Calculated properties

[r2SCAN+rVV10] H_fcc/Ru(0001) at θ_H = 1, F atom (bonded to 3 Ru of the surface; accepting an H bond from F) of reacted F2 (split into HF (with H from the slab, with no bond to the surface) and F (on Ru)), at a coverage of 0.99/nm² (remark: other products may be lower): length of the shortest bond from fluorine to surface ruthenium = 2.27 angstrom, d_max(F–Ru_surf) = 2.34 angstrom, H···acceptor distance of the hydrogen bond accepted from F = 1.66 angstrom, perpendicular height above the outermost heavy atom of the adsorbate-free substrate = 1.7 angstrom